Computed values

Q: What does vdW-DF3-opt2 give for lacunar spinel GaSe$_{8}$V$_{4}$ in F$\bar{4}$3m, cubic?
A: The formation energy is -0.7 eV per atom.